Calculated properties

compound  case  method  remark  segregation energy to the free surface, referenced to a substitutional solute in bulk Mo, without solute migration to another surface site after cleavage (negative favours segregation) [eV]
Ga at the Σ3 (111)[11̄0] symmetric tilt grain boundary of bcc Mo  one solute atom per 0.69 nm²  DFT-r2SCAN  not checked against measurements  -0.64